First-principles data

* (11-20)-oriented Al2NP surface in R3m, rhombohedral, film 5.2 angstroms in thickness: RPBE ionization energy 5.0 eV
* gallium(III) nitride, (10-10)-oriented slab, ~8 Å thick, outermost Ga replaced by In: PBEsol ionization energy 4.8 eV
* (11-20)-oriented indium(III) nitride surface, film 5.4 angstroms in thickness: PBE ionization energy 5.2 eV
* (110)-oriented aluminum nitride surface in F-43m, cubic, film 6.2 angstroms in thickness: PBE+D3 ionization energy 5.8 eV; vs measured: AlN (P63mc): ionisation energy = 9.5 eV (air-exposed epitaxial film, unchanged after sputter and anneal, synchrotron ARUPS)